Calculated properties

Within r²SCAN+rVV10, benzotriazole adsorbed on bare cubic TaN(100), distorted (coverage 0.65 per nm², intact) (remark: the thin slab distorts; the surface is metastable, as it has a lower form) is found to have a shortest bond length between an N atom of the adsorbate and an Ta atom of the surface of 2.11 Å, a largest change in N-N bond length on adsorption of 0.155 Å, a maximum adsorption-induced C–N bond length change of 0.076 Å and a largest change in C-C bond length on adsorption of -0.017 Å.